crystal	functional	surface energy σ [J/m²]	critical Δμ for surface clearing [eV]	distance in chemical potential to a phase boundary [eV]	ΔE (segregation) [eV]
arsenic in silicon (001) under antimony at Δμ = −0.4 eV	r2SCAN	0.721	-1.07	0.67	-1.11